First-principles data

Ta3Nb3Sn2 [R-3] by GGA-PBE => calculated density 11.68 g/cm3, N(EF) 1.48 per eV per atom